| formula | space group | system | theory | remark | result |
|---|---|---|---|---|---|
| tetragonal NaLi2TlI4 | I-42m | - | r2SCAN+rVV10 | - | calculated least direct gap 3.71 eV; calculated band gap with spin-orbit coupling 2.94 eV |
| tetragonal BaZnInSn2 | I-4m2 | - | r²SCAN | - | elastic constant (C11) 51.9 GPa; elastic constant (C12) 45.9 GPa; elastic constant (C13) 31.3 GPa; elastic constant (C33) 64.7 GPa; elastic constant (C44) 22.8 GPa; elastic constant (C66) 16.0 GPa |
| tetragonal Zr5CuZn4 | P4/mmm | - | r²SCAN | - | field gradient Vzz (Cu) -2.08 ×10²¹ V/m²; field gradient's asymmetry (Cu) 0.00; quadrupole coupling size (Cu) 11.1 MHz; highest NQR line (Cu) 5.53 MHz |
| cubic Ti7MoN8 | Fm-3m | - | r²SCAN | - | reflectance (450 nm) 43 %; reflectance (550 nm) 75 %; reflectance (633 nm) 84 %; reflectance (650 nm) 84 % |
| Rb3Np2PuTe6 | P-31m | 237Np Mössbauer spectrum | r2SCAN+rVV10 | - | isomer shift against NpAl2 (Np) 24 mm/s |
| orthorhombic Pr3Mn4Sn4 | Immm | - | r²SCAN | 4f levels left out | calculated band gap 0.0 eV |
| monoclinic CaLa3Mg | C2/m | - | r²SCAN | metallic, and in good metals electrons carry most of the heat | bulk over shear modulus 1.71; longitudinal sound speed 3.01 km/s; transverse sound speed 1.72 km/s; mean sound speed 1.92 km/s; Debye temperature 173 K; minimum lattice thermal conductivity 0.33 W/(m K) |
| BaGeMoO6 | P312 | - | r²SCAN | - | electron density of states mass 1.2 m_e; effective density of conduction states at 300 K 3.2e+19 per cm³; distance to the next conduction band 1.20 eV; hole mass 2.5 m_e; hole density of states mass 3.7 m_e; effective density of valence states at 300 K 1.8e+20 per cm³ |
| orthorhombic Zr4Ga3Al | Pmm2 | - | r²SCAN | - | field gradient Vzz (Al) 0.88 ×10²¹ V/m²; field gradient's asymmetry (Al) 0.17; quadrupole coupling size (Al) 3.12 MHz; highest NQR line (Al) 0.930 MHz |
| tetragonal V2AuAl | I4/mmm | - | r²SCAN | - | nearest neighbours (Au–Al) 2.64 Å; nearest neighbours (V–V) 2.64 Å |
| hexagonal RhTa3S6 | P6322 | - | HSE06 | - | calculated band gap 0.0 eV |
| Mg3Pt3In2 | P63/mcm | - | r²SCAN | - | colour CIELAB (L*) 87; colour CIELAB (a*) 2; colour CIELAB (b*) 10; colour CIELAB (C*) 10 |
| orthorhombic HfNi5 | Cmmm | - | r²SCAN | - | net spin moment (with spin-orbit coupling) 1.04 μB per formula unit |
| Sr3Ge5 | Cmcm | - | r²SCAN | - | interband ε2 (0.5 eV) 23; interband ε2 (0.75 eV) 31; interband ε2 (1 eV) 15; interband ε2 (1.25 eV) 12; interband ε2 (1.5 eV) 15; interband ε2 (2 eV) 12 |
| monoclinic La8CuAl2 | C2/m | - | r²SCAN | - | unscreened plasma energy of free electrons 2.18 eV; least unscreened plasma energy over polarisations 2.01 eV; lowest plasmon 11.45 eV; plasmonic quality −ε1/ε2 at 633 nm 0.36; sunlight absorbed by an opaque piece 34 %; daylight through a 10 nm film 19 % |
| orthorhombic La3MgPt2AuIn2 | Amm2 | - | r²SCAN | - | states at the Fermi level 0.72 per eV per atom |